PBEsol on HSE06 geometries predicts that S on N's site in wurtzite AlN (space group P63mc) (charge 0, spin 1/2, about Cs symmetry, nucleus: N with 4 Al at 1.86 to 1.90 Å, 1.88 Å from the atom with the most spin, mean of 2 alike) has an isotropic ¹⁴N hyperfine coupling a of 36.0 MHz, an axial ¹⁴N hyperfine coupling b (A∥ = a + 2b) of 1.72 MHz, a quadrupole coupling eQVzz/h of ¹⁴N of -0.52 MHz and a net spin on the atom (in its Voronoi cell) of 0.050 electrons. DD-PBE0 on HSE06 geometries gives Hg on Ga's site in wurtzite GaN (space group P63mc) (charge 0, spin 1/2, about Cs symmetry, nucleus: N with 3 Ga at 1.94 to 1.95 Å and 1 Hg at 2.32 Å, with the most spin) an isotropic ¹⁴N hyperfine coupling a of 20.8 MHz, an axial ¹⁴N hyperfine coupling b (A∥ = a + 2b) of 26.6 MHz, a quadrupole coupling eQVzz/h of ¹⁴N of 3.90 MHz and a net spin on the atom (in its Voronoi cell) of 0.545 electrons.